| Crystal | Symmetry | Case | Functional | Energy per atom referenced to the P3m1-ordered phase with 33% unlike pairs [meV per atom] |
|---|---|---|---|---|
| Ga2AlP3 | P3m1 | P3m1 order with 17% unlike pairs | PET-MAD-S 1.6+D3(BJ) (machine-learned potential) | -0.315 |